Computed values

formula, symmetry, case, functional, remark, result
HfZrS₂Se₂, P2₁/m, "neutral zirconium-on-hafnium antisite (Zr_{Hf}), supercell size: 24 atoms", r2SCAN+D3(BJ), -, computed widest DOS gap near the Fermi level E_F 0.917 eV; computed energy gap between occupied and unoccupied states 0.917 eV
SrAgIn(101̄0) slab, P6̄2m, film thickness 6.7 Å, r²SCAN, -, work function Φ 2.5 eV
Au₅Ag₄Zn(110) slab, P4/mmm, film thickness 8.1 Å, r²SCAN, doubtful, electronic density of states near the Fermi level (within about 0.2 eV) 0.259 states/eV per atom
InGa₂Te₃, C2/m, "two-dimensional (2D) nanosheet, 1 ML", vdW-DF-cx, -, E_vac − E_VBM 5.0 eV
silver tetracyanoborate (AgBC₄N₄), P4̄3m, "molybdenum dopant on a silver site (Mo_{Ag}), sublattice concentration 1/4", MGGAC, -, total magnetization of the cell 0.985 μB; highest spin moment of any atom 0.316 μB
cubic hafnium vanadate, Pa3̄, -, PBEsol, -, E_f -2.7 eV per atom
titanium tritelluride (TiTe₃), P2₁/m, -, r²SCAN, -, electronic density of states near the Fermi level (within about 0.4 eV) 0.336 states/eV per atom
CsMg₄SbBi₂, P4/mmm, "neutral cesium self-interstitial (Csᵢ), supercell size: 32 atoms", HSE06, -, computed widest DOS gap near the Fermi level E_F 0.638 eV; computed energy gap between occupied and unoccupied states 0.000 eV
Mn₅FeCo₆, Cmmm, -, HSE06, -, electronic density of states near the Fermi level (within about 0.4 eV) 0.604 states/eV per atom; spin polarization ratio near the Fermi energy -63.62 %; highest spin moment of any atom 3.570 μB
Sr2CaO3, P-3m1, "(10-10) surface, 6.1 Å film", optB86b-vdW, doubtful: it includes the strain energy of another functional's geometry, γ_surf 1.7 J/m²
RbLi2F3, Immm, "(100) surface, 7.7 Å film", HSE06, -, computed band-gap energy 7.5 eV
Ta2Nb3Mo, Amm2, -, r²SCAN, -, "electronic density of states near the Fermi level (within about 0.4 eV) 1.139 states/eV per atom; E_mix (ref. Nb₅Mo and Ta₅Mo, both Cmmm) 3.129 meV per atom"